Simulation summary

compound, space group, case, functional, remark, result
AlCu, "C2/m, no. 12", "Cu excess of 0.2 at.%, monoclinic cell setting with β = 125°", RPBE + transition-state theory with r²SCAN vibrations, the same calculation in r2SCAN missed its lab check on diffusion in compounds; leaves out a mechanism that could be faster; a lower path may exist, "Ea of the formula-unit net-transport diffusivity (not tracer) at 300 °C, ∥ c 1.54 eV; log10 Dc of whole formula units (Dc in cm²/s, net transport along c, not tracer) at 100 °C -22.2; log10 Dc of whole formula units (Dc in cm²/s, net transport along c, not tracer) at 300 °C -14.9; log10 Dc of whole formula units (Dc in cm²/s, net transport along c, not tracer) at 400 °C -12.8"
Co, "P63/mmc, no. 194", "(0001) cleavage with Be replacing Co atoms at the fracture plane, 4.78 Be atoms/nm² (1 per 4 primitive surface cells), charge-neutral supercell, cleaved between atomic layers 1.98 Å apart", RPBE on rescaled PBEsol geometries, the same calculation in PBEsol missed its lab check, "relaxed ΔW_sep per Be atom (bulk-to-surface E_seg, negative if embrittling) -0.08 eV; relative change in relaxed work of separation with respect to the pure crystal -1.5 %"